Computed values

Calculations on trigonal ordered In0.5Ga0.5P [P3m1] with DFT-r2SCAN yield a min. optical phonon freq. at Γ (imag. as negative) of 66.16 cm-1.
Calculations on WSiC2 [P63mc] (+1.5% biaxial strain in the (0001) plane) with DFT-PBE yield a min. optical phonon freq. at Γ (imag. as negative) of 52.79 cm-1.
Calculations on hexagonal CdTe with DFT-PBE yield a min. optical phonon freq. at Γ (imag. as negative) of 25.96 cm-1.
With DFT-PBEsol, we obtain for orthorhombic As1 In3 Sb2 [Imm2] (uniaxial [100] strain of -1.5%) a min. optical phonon freq. at Γ (imag. as negative) of 34.03 cm-1.
With PBE+D3, we obtain for trigonal Te [P3121] (uniaxial [11-20] strain of +2%) a min. optical phonon freq. at Γ (imag. as negative) of 77.74 cm-1.
Calculations on trigonal Al2 N1 P1 [P3m1] with DFT-r2SCAN yield a min. optical phonon freq. at Γ (imag. as negative) of 158.1 cm-1.
With PET-OMat-S (machine-learned potential), we obtain for hcp Re [P63/mmc] a min. optical phonon freq. at Γ (imag. as negative) of 102.9 cm-1.
With DFT-PBE, we obtain for tetragonal Ba2 Hf1 O6 Pb1 [P4/mmm] a min. optical phonon freq. at Γ (imag. as negative) of 67.57 cm-1.
Calculations on Cd4S3Te [P3m1] (-1.2% biaxial strain in the (0001) plane) with Stillinger-Weber (force field) yield a min. optical phonon freq. at Γ (imag. as negative) of 49.52 cm-1.
Calculations on hexagonal Be1 Si1 Zr1 [P63/mmc] (biaxially strained by +1.5% in the (10-10) plane) with DFT-PBEsol yield a min. optical phonon freq. at Γ (imag. as negative) of 174.5 cm-1.
With MACE-MPA-0 (machine-learned potential), we obtain for tetragonal Au3 Br2 I1 [I4/mmm] (remark: doubtful: it relaxed to a cell whose proportions differ from the given one's by over 8%) a min. optical phonon freq. at Γ (imag. as negative) of 21.90 cm-1.
Calculations on a two-dimensional structure of Si with GFN1-xTB (tight binding) yield a min. optical phonon freq. at Γ (imag. as negative) of -104.0 cm-1.
Calculations on trigonal Mo1 S3 Se1 W1 [P3m1] with PBE+D3(BJ) yield a min. optical phonon freq. at Γ (imag. as negative) of 31.58 cm-1.
Calculations on LiCaHfNbO6 [F-43m] with MACE-MPA-0 (machine-learned potential) yield a min. optical phonon freq. at Γ (imag. as negative) of -244.6 cm-1.
With DFT-PBEsol, we obtain for rhombohedral Ag1 Au3 O2 [R-3m] (under biaxial strain of +1.5% in the (0001) plane, other dimensions fixed) a min. optical phonon freq. at Γ (imag. as negative) of 54.68 cm-1.
With PET-MAD-S 1.6 (machine-learned potential), we obtain for wurtzite BP (pressurized to 2.5 GPa) a min. optical phonon freq. at Γ (imag. as negative) of 228.3 cm-1.
With DFT-PBE, we obtain for cuprite (Cu2O) a min. optical phonon freq. at Γ (imag. as negative) of 68.90 cm-1.
With DFT-PBEsol, we obtain for WN [P63mc] (-3.6% biaxial strain in the (0001) plane, other dimensions held) a min. optical phonon freq. at Γ (imag. as negative) of 62.47 cm-1.
With DFT-PBEsol, we obtain for ZrTiO4 [C2/m] a min. optical phonon freq. at Γ (imag. as negative) of 105.8 cm-1.
Calculations on rhombohedral Al1 H3 [R-3c] (under biaxial strain of -2.25% in the (10-10) plane, other dimensions fixed) with DFT-PBEsol yield a min. optical phonon freq. at Γ (imag. as negative) of 288.5 cm-1, a relative permittivity εr (electronic contribution, averaged over directions) of 5.200 and a mean long-wavelength refractive index of 2.280.
With PET-OMAD-S (machine-learned potential), we obtain for SnSiC2 [R3m] (+2.4% biaxial strain in the (0001) plane) a min. optical phonon freq. at Γ (imag. as negative) of 158.9 cm-1.
Calculations on cubic Au3 Cu1 [Pm-3m] (biaxially strained by +1.5% in the (001) plane) with PET-OMat-S (machine-learned potential) yield a min. optical phonon freq. at Γ (imag. as negative) of 70.46 cm-1.
With DFT-PBE, we obtain for NbAs [I41md] (-1.5% uniaxial strain along [100]) a min. optical phonon freq. at Γ (imag. as negative) of 142.9 cm-1.
With PW91, we obtain for orthorhombic As1 Ga1 In1 P1 [Pmm2] a min. optical phonon freq. at Γ (imag. as negative) of 65.29 cm-1.